{"compound": "gaseous AlCl2(hfac)", "system": "name: dichloro(hexafluoroacetylacetonato)aluminium", "method": "G0W0@ωB97X-D3(BJ)//ωB97X-D3(BJ)", "remark": "not checked against measurements", "binding energy of occupied level 26, counted from the highest, with levels of like energy grouped [eV]": 24.9, "binding energy of occupied level 27, counted from the highest, with levels of like energy grouped [eV]": 25.7, "binding energy of occupied level 28, counted from the highest, with levels of like energy grouped [eV]": 26.9, "binding energy of occupied level 29, counted from the highest, with levels of like energy grouped [eV]": 34.3, "binding energy of occupied level 30, counted from the highest, with levels of like energy grouped [eV]": 39.1}
{"compound": "gaseous Ga(acac)3", "system": "name: tris(acetylacetonato)gallium", "method": "G0W0@ωB97X-D3(BJ)//ωB97X-D3(BJ)", "remark": "not checked against measurements", "binding energy of occupied level 26, counted from the highest, with levels of like energy grouped [eV]": 23.7, "binding energy of occupied level 27, counted from the highest, with levels of like energy grouped [eV]": 24.6, "binding energy of occupied level 28, counted from the highest, with levels of like energy grouped [eV]": 24.6, "binding energy of occupied level 29, counted from the highest, with levels of like energy grouped [eV]": 25.1, "binding energy of occupied level 30, counted from the highest, with levels of like energy grouped [eV]": 25.2, "binding energy of occupied level 31, counted from the highest, with levels of like energy grouped [eV]": 31.1}